First-principles data

At the DFT-r2SCAN level, an O atom (bonded to 2 In and 2 Zn; 3.48 Å from the defect) at interstitial H (charge -1; as a hydroxyl; nearest metals Ga at 2.5 Å, Zn at 2.6 Å, Zn at 2.7 Å, In at 2.7 Å and Zn at 2.8 Å) in amorphous InGaZnO4 quenched at 270 K/ps (remark: not checked against measurements; a learned potential made the glass; it may ionize in a larger cell; metals trap two of the electrons, and in HSE06 such forms are almost never as stable as charge +1; includes a lasting rearrangement of the glass; without the cell's charged background, about 0.2 eV higher per unit of positive charge; with the core hole its sign may differ) shows a ΔEB(O 1s, initial state) with respect to the pristine-film O average of -0.03 eV and an initial-state ΔBE(O 1s) vs. the same atom without the defect of 0.24 eV.